Crystal, Symmetry, Theory, Remark, Formation energy referenced to the Fm-3m phases of SrTe and PbTe [meV atom⁻¹]
SrPb3Te4, No. 221, DFT-PBEsol, doubtful, 10.99